Simulation summary

amorphous In-Ga-Zn-O (In:Ga:Zn = 1:2:1), Zn atom (neighbours O at 1.98, 1.99, 2.00, 2.23 and 2.34 Å; nearest metal Zn at 2.94 Å; 4.29 Å from the defect) at interstitial H (charge 0; as H on metal; nearest metals Zn at 1.7 Å, Ga at 2.3 Å, Ga at 2.6 Å, Ga at 2.9 Å and Ga at 3.0 Å) / HSE06 on r2SCAN geometries (remark: a learned potential made the glass; this form is never the stable one in HSE06) / net s spin on the atom (in its PAW sphere) 0.002 electrons / net p spin on the atom (in its PAW sphere) 0.002 electrons / net d spin on the atom (in its PAW sphere) 0.002 electrons
amorphous InGaZnO4 of low density (4.75 g/cm³), In atom (neighbours O at 2.11, 2.12, 2.14, 2.14 and 2.36 Å; nearest metal Ga at 3.03 Å; 5.39 Å from the defect) at an O vacancy holding one H (charge 0; as H on metal; the missing O was bonded to 1 In, 1 Ga and 1 Zn; nearest metals Zn at 1.7 Å, Ga at 1.9 Å, In at 2.8 Å, Ga at 3.2 Å and Zn at 3.7 Å) / r²SCAN (remark: a learned potential made the glass; it may ionize in a larger cell; this form is never the stable one in HSE06) / net s spin on the atom (in its PAW sphere) 0.013 electrons / net p spin on the atom (in its PAW sphere) 0.005 electrons / net d spin on the atom (in its PAW sphere) 0.001 electrons
a-GaZnO (Ga:Zn = 5:1), O atom (neighbours Ga at 1.83 Å (which has 3 O), Zn at 1.91 Å (5 O), Zn at 1.97 Å (4 O); 3.34 Å from the defect) at an O vacancy (charge +1; the missing O was bonded to 3 Ga; nearest metals Ga at 1.8 Å, Ga at 1.9 Å, Ga at 2.5 Å, Zn at 3.1 Å and Ga at 3.4 Å) / r²SCAN (remark: a learned potential made the glass; this form is never the stable one in HSE06) / net s spin on the atom (in its PAW sphere) 0.005 electrons / net p spin on the atom (in its PAW sphere) 0.057 electrons
a-InZnO (In:Zn = 2:1), In atom (neighbours O at 2.08, 2.14, 2.15, 2.16, 2.19 and 2.54 Å; nearest metal In at 3.07 Å; 5.44 Å from the defect) at an O vacancy (charge +1; the missing O was bonded to 4 In; nearest metals In at 2.0 Å, In at 2.3 Å, In at 2.4 Å, In at 2.8 Å and Zn at 3.7 Å) / HSE06 on r2SCAN geometries (remark: a learned potential made the glass; the structure isn't a minimum in HSE06; it may ionize in a larger cell; this form is never the stable one in HSE06) / net s spin on the atom (in its PAW sphere) 0.002 electrons / net p spin on the atom (in its PAW sphere) 0.001 electrons / net d spin on the atom (in its PAW sphere) 0.001 electrons
a-InGaO (In:Ga = 1:2), In atom (neighbours O at 2.06, 2.07, 2.09, 2.33 and 2.40 Å; nearest metal Ga at 3.06 Å; 2.02 Å from the defect) at an O vacancy (charge +1; the missing O was bonded to 1 In and 2 Ga; nearest metals Ga at 1.8 Å, Ga at 1.9 Å, In at 2.0 Å, Ga at 3.0 Å and Ga at 3.3 Å) / r²SCAN (remark: a learned potential made the glass; this form is never the stable one in HSE06) / net s spin on the atom (in its PAW sphere) 0.026 electrons / net p spin on the atom (in its PAW sphere) 0.015 electrons / net d spin on the atom (in its PAW sphere) 0.006 electrons
amorphous In-Ga-Zn-O (In:Ga:Zn = 1:1:2), H atom (neighbours Zn at 1.70 Å (which has 3 O), Zn at 1.86 Å (4 O); nearest O at 2.51 and 2.54 Å; H at 2.27 Å) with the most spin in its sphere at an O vacancy holding two H (charge +1; as two H on metals; the missing O was bonded to 1 Ga and 2 Zn; nearest metals Ga at 1.9 Å, Zn at 2.0 Å, Zn at 2.2 Å, Zn at 3.2 Å and Ga at 3.3 Å) / HSE06 on r2SCAN geometries (remark: a learned potential made the glass; the structure isn't a minimum in HSE06; this form is never the stable one in HSE06) / net s spin on the atom (in its PAW sphere) 0.222 electrons
amorphous In-Ga-Zn oxide (In:Ga:Zn = 1:3:2), Ga atom (neighbours O at 1.83, 1.85, 1.86 and 1.90 Å; nearest metal Zn at 2.90 Å; 4.49 Å from the defect) at an O vacancy (charge +1; the missing O was bonded to 2 In, 1 Ga and 1 Zn; nearest metals In at 2.1 Å, Zn at 2.2 Å, In at 2.4 Å, Ga at 3.0 Å and Zn at 3.1 Å) / HSE06 on r2SCAN geometries (remark: a learned potential made the glass; this form is never the stable one in HSE06) / net s spin on the atom (in its PAW sphere) 0.005 electrons / net p spin on the atom (in its PAW sphere) 0.004 electrons / net d spin on the atom (in its PAW sphere) 0.001 electrons
amorphous Ga2O3, O atom (neighbours Ga at 1.85 Å (which has 4 O), Ga at 1.89 Å (3 O), Ga at 2.02 Å (5 O); 3.1 Å from the defect) at an O vacancy (charge +1; the missing O was bonded to 3 Ga; nearest metals Ga at 1.9 Å, Ga at 2.0 Å, Ga at 2.2 Å, Ga at 3.1 Å and Ga at 3.3 Å) / HSE06 on r2SCAN geometries (remark: a learned potential made the glass; this form is never the stable one in HSE06) / net s spin on the atom (in its PAW sphere) 0.007 electrons / net p spin on the atom (in its PAW sphere) 0.044 electrons
a-InGaO (In:Ga = 2:1), In atom (neighbours O at 2.07, 2.11, 2.23, 2.26 and 2.30 Å; nearest metal Ga at 3.14 Å; 4.44 Å from the defect) at an O vacancy (charge +1; the missing O was bonded to 1 In and 2 Ga; nearest metals Ga at 2.0 Å, In at 2.1 Å, Ga at 2.6 Å, Ga at 2.9 Å and In at 3.6 Å) / r²SCAN (remark: a learned potential made the glass; the structure isn't a minimum in HSE06; it may ionize in a larger cell; this form is never the stable one in HSE06) / net s spin on the atom (in its PAW sphere) 0.016 electrons / net p spin on the atom (in its PAW sphere) 0.004 electrons / net d spin on the atom (in its PAW sphere) 0.000 electrons
a-GaZnO (Ga:Zn = 1:1), Zn atom (neighbours O at 1.98, 2.00, 2.04 and 2.05 Å; H at 2.03 Å; nearest metal Ga at 2.82 Å; 1.9 Å from the defect) at an O vacancy holding one H (charge 0; as H on metal; the missing O was bonded to 2 Ga and 1 Zn; nearest metals Zn at 1.9 Å, Ga at 1.9 Å, Ga at 2.3 Å, Zn at 3.3 Å and Ga at 3.3 Å) / r²SCAN (remark: a learned potential made the glass; this form is never the stable one in HSE06) / net s spin on the atom (in its PAW sphere) 0.002 electrons / net p spin on the atom (in its PAW sphere) 0.002 electrons / net d spin on the atom (in its PAW sphere) 0.004 electrons
a-GaZnO (Ga:Zn = 2:1), Ga atom (neighbours O at 1.83, 1.83, 1.87 and 1.87 Å; nearest metal Ga at 2.94 Å; 2.49 Å from the defect) at an O vacancy holding two H (charge +1; as two H on metals; the missing O was bonded to 2 Ga and 2 Zn; nearest metals Ga at 2.2 Å, Zn at 2.4 Å, Ga at 2.4 Å, Zn at 2.6 Å and Ga at 3.6 Å) / LAK on r2SCAN geometries (remark: a learned potential made the glass; this form is never the stable one in HSE06) / net s spin on the atom (in its PAW sphere) -0.002 electrons / net p spin on the atom (in its PAW sphere) -0.004 electrons / net d spin on the atom (in its PAW sphere) -0.001 electrons
amorphous In-Ga oxide (In:Ga = 1:5), Ga atom (neighbours O at 1.83, 1.86, 2.02 and 2.10 Å; nearest metal Ga at 2.97 Å; 3.67 Å from the defect) at an O vacancy (charge +1; the missing O was bonded to 3 Ga; nearest metals Ga at 1.8 Å, Ga at 1.8 Å, Ga at 2.0 Å, Ga at 3.3 Å and Ga at 3.5 Å) / HSE06 on r2SCAN geometries (remark: a learned potential made the glass; this form is never the stable one in HSE06) / net s spin on the atom (in its PAW sphere) 0.009 electrons / net p spin on the atom (in its PAW sphere) 0.007 electrons / net d spin on the atom (in its PAW sphere) 0.001 electrons